Simulation summary

According to PBEsol, chalcopyrite zinc tin nitride (+2% uniaxial strain along [001]) has a V/N of 13.5 A^3/atom.

At the MACE-MPA-0 (machine-learned potential) level, La6LuScO2 (space group Fm-3m) (+1% biaxial strain in the (001) plane) shows a V/N of 27.5 A^3/atom.

According to PBEsol, Ti₃Mo₃Ge₂Si (space group P6̄2m, #189) (+2% uniaxial strain along [0001], other dimensions held) (remark: without LO-TO splitting) has a highest optical phonon frequency at Γ of 447 cm^-1.

At the PBEsol level, Fe₆ZnGe (space group P4/mmm, #123) (+1.6% biaxial strain in the (001) plane, other dimensions held) shows a magnetic moment of 1.74 μB per atom.

At the SevenNet-l3i5 (machine-learned potential) level, KNaLi₂Se₂ (space group P4mm, #99) shows a bulk elastic modulus of 26 GPa.

At the PET-OMAD-S (machine-learned potential) level, CaPtAl₃ (space group I4mm, #107) shows a V/N of 19.3 A^3/atom.

At the PET-MAD-S 1.6 (machine-learned potential) level, Ba₂SrSc (space group P4mm, #99) shows a min. optical phonon freq. at Γ (imag. as negative) of 46.12 cm^-1.

At the HSE12 level, Cd₃Hg₃Se₂Te₃S (space group Cm, #8) shows a calculated VBM–CBM gap of 0.87 eV.